## RbCuS (No. 63)
r²SCAN results
energy difference ΔE with respect to the I4/mmm phase: -19.59 meV/atom

## Ni2CuIn (Fm-3m)
HSE results
remark: doubtful: it includes the strain energy of another functional's geometry
energy difference ΔE with respect to the I4/mmm phase: 24.76 meV/atom

## MoNi$_3$ (No. 47)
RPA@r²SCAN results
energy difference ΔE with respect to the I4/mmm phase: 47.73 meV/atom